Simulation summary

Q: What does HSE06 on r2SCAN geometries give for an O atom (bonded to 1 In and 2 Ga; 3.56 Å from the defect) at interstitial H (charge -1; as a hydroxyl; nearest metals Ga at 2.4 Å, In at 2.6 Å, Ga at 2.7 Å, Ga at 2.9 Å and Zn at 3.1 Å) in a-InGaZnO4 (cooling rate 3 K/ps) (remark: such values missed their lab check; a learned potential made the glass; metals trap two of the electrons, and in HSE06 such forms are almost never as stable as charge +1)?
A: The oxygen-17 quadrupolar coupling C_Q is 5.79 MHz.